First-principles data

| Formula | System | Method | Remark | Energy of charge state q minus the mean energy of states q−1 and q+1 (q is never stable when positive) [eV] |
|---|---|---|---|---|
| amorphous phase of In-Ga-Zn-O with 2:1:2 cation stoichiometry | O vacancy holding one H (charge 0; as H on metal; the missing O was bonded to 2 In and 1 Zn; nearest metals Zn at 1.8 Å, In at 2.1 Å, In at 2.4 Å, Zn at 2.9 Å and Ga at 3.6 Å) | hybrid DFT (HSE06) | not checked against measurements; a learned potential made the glass | 1.12 |
| low-density amorphous InGaZnO4 (5.53 g/cm³) | O vacancy holding one H (charge 0; as H on metal; the missing O was bonded to 1 In, 1 Ga and 2 Zn; nearest metals Ga at 1.9 Å, Zn at 2.0 Å, In at 2.2 Å, Zn at 2.7 Å and Ga at 3.5 Å) | hybrid DFT (HSE06) | not checked against measurements; a learned potential made the glass; it may ionize in a larger cell | 0.32 |
| gallium zinc oxide (amorphous, 5 Ga per 1 Zn) | O vacancy holding two H (charge +1; as H2; the missing O was bonded to 3 Ga; nearest metals Ga at 1.7 Å, Ga at 2.6 Å, Ga at 2.8 Å, Ga at 2.9 Å and Ga at 3.4 Å) | hybrid DFT (HSE06) | not checked against measurements; a learned potential made the glass | 1.34 |
| amorphous In-Ga-Zn oxide (In:Ga:Zn = 1:1:2) | O vacancy holding one H (charge 0; as H on metal; the missing O was bonded to 1 In, 1 Ga and 2 Zn; nearest metals Zn at 1.9 Å, Ga at 2.0 Å, In at 2.1 Å, Zn at 2.3 Å and Zn at 3.4 Å) | hybrid DFT (HSE06) | not checked against measurements; a learned potential made the glass; it may ionize in a larger cell | 0.64 |
| indium zinc oxide (amorphous, 1 In per 1 Zn) | O vacancy holding two H (charge +1; as two H on metals; the missing O was bonded to 2 In and 1 Zn; nearest metals Zn at 1.8 Å, In at 2.1 Å, In at 2.2 Å, In at 3.2 Å and In at 3.4 Å) | hybrid DFT (HSE06) | not checked against measurements; a learned potential made the glass; the structure isn't a minimum in HSE06 | 2.46 |
| amorphous Ga-Zn oxide (Ga:Zn = 1:1) | O vacancy (charge +1; the missing O was bonded to 2 Ga and 1 Zn; nearest metals Ga at 1.9 Å, Ga at 1.9 Å, Ga at 3.5 Å, Ga at 3.6 Å and Zn at 3.6 Å) | hybrid DFT (HSE06) | not checked against measurements; a learned potential made the glass; the structure isn't a minimum in HSE06 | 0.97 |
| amorphous phase of In-Ga-Zn-O with 2:1:1 cation stoichiometry | O vacancy (charge +1; the missing O was bonded to 1 In and 2 Ga; nearest metals Ga at 1.8 Å, In at 2.0 Å, Ga at 2.2 Å, Zn at 3.4 Å and In at 3.6 Å) | hybrid DFT (HSE06) | not checked against measurements; a learned potential made the glass | 1.10 |
| gallium zinc oxide (amorphous, 1 Ga per 5 Zn) | O vacancy holding two H (charge +1; as two H on metals; the missing O was bonded to 2 Ga and 1 Zn; nearest metals Ga at 1.7 Å, Zn at 1.8 Å, Ga at 2.9 Å, Zn at 3.5 Å and Zn at 3.5 Å) | hybrid DFT (HSE06) | not checked against measurements; a learned potential made the glass | 1.73 |
| indium gallium oxide (amorphous, 1 In per 2 Ga) | O vacancy (charge +1; the missing O was bonded to 4 Ga; nearest metals Ga at 1.9 Å, Ga at 2.3 Å, Ga at 2.3 Å, Ga at 2.4 Å and Ga at 3.2 Å) | hybrid DFT (HSE06) | not checked against measurements; a learned potential made the glass | 1.24 |
| amorphous phase of In-Ga-Zn-O with 2:1:3 cation stoichiometry | O vacancy holding one H (charge 0; as H on metal; the missing O was bonded to 2 In, 1 Ga and 1 Zn; nearest metals Zn at 2.1 Å, In at 2.2 Å, In at 2.2 Å, Ga at 2.2 Å and Zn at 3.4 Å) | hybrid DFT (HSE06) | not checked against measurements; a learned potential made the glass | 2.00 |
| Ga2O3 in the amorphous phase | O vacancy (charge +1; the missing O was bonded to 3 Ga; nearest metals Ga at 1.7 Å, Ga at 2.0 Å, Ga at 2.8 Å, Ga at 3.1 Å and Ga at 3.4 Å) | hybrid DFT (HSE06) | not checked against measurements; a learned potential made the glass; it may ionize in a larger cell | 1.42 |
| amorphous phase of In-Ga-Zn-O with 5:1:6 cation stoichiometry | O vacancy (charge +1; the missing O was bonded to 1 In, 1 Ga and 2 Zn; nearest metals Zn at 1.8 Å, Zn at 1.8 Å, In at 2.6 Å, Ga at 2.9 Å and Zn at 3.5 Å) | hybrid DFT (HSE06) | not checked against measurements; a learned potential made the glass; it may ionize in a larger cell | 0.52 |
| gallium zinc oxide (amorphous, 1 Ga per 2 Zn) | O vacancy holding one H (charge 0; as H on metal; the missing O was bonded to 2 Ga and 2 Zn; nearest metals Ga at 1.8 Å, Zn at 2.6 Å, Zn at 2.8 Å, Zn at 3.3 Å and Ga at 3.4 Å) | hybrid DFT (HSE06) | not checked against measurements; a learned potential made the glass | 1.07 |
| amorphous phase of In-Ga-Zn-O with 2:3:1 cation stoichiometry | O vacancy holding two H (charge +1; as H2; the missing O was bonded to 1 In, 2 Ga and 1 Zn; nearest metals Ga at 2.1 Å, Ga at 2.3 Å, In at 2.4 Å, Zn at 2.8 Å and Ga at 3.4 Å) | hybrid DFT (HSE06) | not checked against measurements; a learned potential made the glass | 1.25 |
| amorphous phase of In-Ga-Zn-O with 1:3:2 cation stoichiometry | O vacancy holding one H (charge 0; as H on metal; the missing O was bonded to 3 Ga; nearest metals Ga at 1.7 Å, Ga at 2.0 Å, Ga at 2.1 Å, Ga at 3.4 Å and Ga at 3.6 Å) | hybrid DFT (HSE06) | not checked against measurements; a learned potential made the glass | 0.59 |
| gallium zinc oxide (amorphous, 2 Ga per 1 Zn) | O vacancy holding one H (charge 0; as H on metal; the missing O was bonded to 2 Ga and 1 Zn; nearest metals Zn at 1.9 Å, Ga at 2.0 Å, Ga at 2.5 Å, Ga at 2.7 Å and Ga at 3.2 Å) | hybrid DFT (HSE06) | not checked against measurements; a learned potential made the glass | 1.29 |